formula; space group; case; method; electrical resistivity of a square nanowire 8 nm wide at 300 K (r2SCAN, with any SOC correction) [μΩ-cm]
Ga3NbRhRu3; R-3m; spin-orbit: if heavy; r2SCAN; 31.9